Calculated properties

Li2MgPbSe4 (I-4, no. 82); GGA-PBEsol; Θ_D (elastic) 175.1 K
Cu2AuIn (P4/mmm); GGA-PBEsol; Θ_D (elastic) 235.3 K
GeGa2O4 (Ama2, no. 40); GGA-PBEsol; Θ_D (elastic) 305.0 K
ZnY2Sc (P4/mmm); GGA-PBEsol; Θ_D (elastic) 280.2 K
La2MgZnN (P4/mmm, no. 123); HSE; Θ_D (elastic) 330.9 K
Cs2PtCl2Br2 (Pmm2, no. 25); HSE; Θ_D (elastic) 110.6 K
TaAuPtNi (I-4m2, no. 119); GGA-PBEsol; Θ_D (elastic) 299.2 K
BaLaIn2 (P4/mmm, no. 123); GGA-PBEsol; Θ_D (elastic) 176.5 K